First-principles data

Q: What does HSE06 ΔSCF on r2SCAN geometries give for a substitutional Ta impurity at the Ga site in indium gallium zinc oxide (P2/m) (Ga and Zn ordered in rows, charge +2, atom: Ga with 4 O at 1.85 to 1.91 Å, 3.3 Å from the defect) (remark: such values missed their lab check, which had only other elements)?
A: The Ga 2p core-level shift relative to the perfect crystal is 0.97 eV.